Simulation summary

formula & case & functional & remark & computed band gap (counting any defect levels) [eV] \\
\hline
non-polar orthorhombic (Pbcn) HfO2 with Be on 3.12% of the cation sites and compensating vacancies on 1.56% of the O sites & clamped to the polar phase's (111) plane at +2% biaxial strain, in its own lowest orientation, one quasi-random Hf31BeO63 cell & HSE06 on r2SCAN+rVV10 geometries & not checked against measurements & 5.91 \\
sphalerite-type GaN with Cr occupying 4.17% of the cation sublattice & stress-free, one quasi-random Ga46Cr2N48 cell & HSE06 on r2SCAN+rVV10 geometries & this method missed its lab check & 1.67 \\